| Formula | Method | Remark | Minimum energy thermochemically required for the reaction at 0 K [eV] |
|---|---|---|---|
| capture of a free electron by vapor-phase AsO(OH) with dissociation to AsO⁻ + OH | ωB97M-V//ωB97X-D3(BJ) | not checked against measurements | 2.66 |